{"compound": "ordered CdSe₀.₅S₀.₅", "space_group": "P-4m2, #115", "system": "-0.75% biaxial strain in the (001) plane", "method": "PBEsol", "remark": "without LO-TO splitting", "highest optical phonon frequency at Γ [cm⁻¹]": 253}
{"compound": "InB5N6", "space_group": "Cm", "method": "PBEsol", "CBM effective mass [m_e]": 0.65}
{"compound": "W2SeTe3", "space_group": "Imm2", "system": "Imm2 order with 36% unlike pairs", "method": "LDA", "mean atomic volume [A^3/atom]": 23}
{"compound": "Ga₃PAs₂", "space_group": "Cm, #8", "system": "+1.2% uniaxial strain along [001]", "method": "PBE", "calculated energy band gap [eV]": 0.5}
{"compound": "wurtzite ZnS", "method": "HSE06", "calculated lowest direct bandgap [eV]": 3.538, "experiment": "band gap = 3.91 eV (2H, 2 K, gap at Gamma)"}
{"compound": "L10 FeNi", "system": "at 3 GPa", "method": "EAM (force field)", "min. optical phonon freq. at Γ (imag. as negative) [cm⁻¹]": 208.6}
{"compound": "WSSe", "system": "2D sheet, +0.75% uniaxial strain along a shortest lattice vector", "method": "PBEsol", "strain energy [meV atom⁻¹]": 0.622, "σ2D (uniaxial, tensile positive) [N/m]": 0.997}
{"compound": "Ni₅PtCo₃Fe₃", "space_group": "Pm, #6", "method": "PBEsol", "E_f [eV/atom]": -0.1}